Computed values

Hg2Zn3Te2SSe2 in Cm by Stillinger-Weber (force field) → enthalpy of mixing ΔH_mix from the R3m end members Hg2Zn3S3Se2 and Hg2Zn3Te3Se2 15.67 meV/atom